{"compound": "N2H4 adsorbed on Ru(0001) precovered with 1.3 chd per nm²", "system": "1.59 nm² cell, chd: 1,3-cyclohexadiene", "method": "rev-vdW-DF2", "remark": "the search may have missed a lower arrangement of the layer", "shortest bond from adsorbate N to surface Ru [Å]": 2.19, "N-H bond length within the adsorbate [Å]": 1.03, "N-N bond length within the adsorbate [Å]": 1.47}